Computed values

- rocksalt (RS) AlN supercell with 12.5 substitutional Mg atoms per 100 cation sites and 4.17 compensating vacancies per 100 N sites, 0 GPa, Al42Mg6N46 quasirandom supercell, single configuration: PBEsol (remark: not checked against measurements) a-axis lattice parameter 4.091 Å
- polar orthorhombic (Pca21) HfO2 with Ca on 3.12% of the cation sites, compensating vacancies on 1.56% of the O sites and uncompensated vacancies on 3.12% of the O sites, stress-free, one quasi-random Hf31CaO61 cell: PBEsol (remark: not checked against measurements) a-axis lattice parameter 5.231 Å, cell length b 5.015 Å, cell parameter c 5.046 Å
- Mg/Mo co-substituted Pca2₁ HfO2 (Mg on 3.12% of cation sites, Mo on 3.12% of cation sites), 0 GPa, Hf30MgMoO64 quasirandom supercell, single configuration: PBEsol (remark: not checked against measurements) a-axis lattice parameter 5.224 Å, cell length b 5.010 Å, cell parameter c 5.038 Å
- perovskite cell of 8 BaZrO3 units with 6 of its zirconium atoms replaced by hafnium, single quasirandom supercell, fully relaxed at zero pressure, P4/mmm phase, pseudocubic lattice parameters a ≤ b ≤ c: r2SCAN+rVV10 (remark: not checked against measurements) cell length a 4.172 Å, unit-cell dimension b 4.172 Å, unit-cell edge length c 4.172 Å, Vf.u. 72.63 Å³, average bond angle at the anions bridging octahedra 180.0 degrees
- perovskite SrZrO3 with 1 Y and 1 Nb both substituting for Zr per 8 formula units, most stable configuration found, fully relaxed, P-1 symmetry, pseudocubic a ≤ b ≤ c: r2SCAN+rVV10 (remark: not checked against measurements) cell length a 4.100 Å, unit-cell dimension b 4.108 Å, unit-cell edge length c 4.111 Å, Vf.u. 69.22 Å³, average bond angle at the anions bridging octahedra 155.1 degrees, maximum absolute deviation of the lattice angles α, β, γ from 90° 0.5 degrees
- a (101) superlattice of rutile TiO2 and SiO2, 3 and 1 cation planes in turn, stress-free, space group P21/c, the ideal rutile cell's axes: PBEsol (remark: not checked against measurements) cell length a 4.480 Å, unit-cell dimension b 4.487 Å, unit-cell edge length c 2.896 Å, Vf.u. 29.10 Å³, maximum absolute deviation of the lattice angles α, β, γ from 90° 0.4 degrees
- polar orthorhombic (Pca21) ZrO2 with Eu on 12.5% of the cation sites and compensating vacancies on 3.12% of the O sites, stress-free, one quasi-random Zr28Eu4O62 cell: PBEsol (remark: not checked against measurements; a more distorted form of the stress-free polar phase is lower) a-axis lattice parameter 5.282 Å, cell length b 5.101 Å, cell parameter c 5.157 Å
- Na-B codoped zincblende ZnO with 16.7% and 16.7% of the cations replaced, respectively, 0 GPa, Zn32Na8B8O48 quasirandom supercell, single configuration: r2SCAN+rVV10 (remark: not checked against measurements) a-axis lattice parameter 4.474 Å
- NaCl-type Zn0.67Mg0.33O with Al on 12.5% of cation sites, compensated by 6.25% cation-site vacancies, 0 GPa, Zn23Mg16Al6O48 quasirandom supercell, single configuration: PBEsol (remark: not checked against measurements) a-axis lattice parameter 4.212 Å
- rock salt Zn0.67Mg0.33O with Se on 8.33% of the anion sites, 0 GPa, Zn32Mg16O44Se4 quasirandom supercell, single configuration: r2SCAN (remark: not checked against measurements) a-axis lattice parameter 4.385 Å
- polar orthorhombic (Pca21) Hf0.5Zr0.5O2 with Gd on 12.5% of the cation sites and F on 6.25% of the anion sites, stress-free, one quasi-random Hf14Zr14Gd4O60F4 cell: PBEsol (remark: not checked against measurements) a-axis lattice parameter 5.281 Å, cell length b 5.085 Å, cell parameter c 5.121 Å
- GaN:Ca,Ti (16.7 and 16.7 cat%, respectively), layered hexagonal structure with the layers fixed flat, in-plane lattice fixed to that of wurtzite (0001) at +2% biaxial strain, one Ga32Ca8Ti8N48 special quasirandom structure: r2SCAN+rVV10 (remark: not checked against measurements) a-axis lattice parameter 3.366 Å, cell parameter c 4.753 Å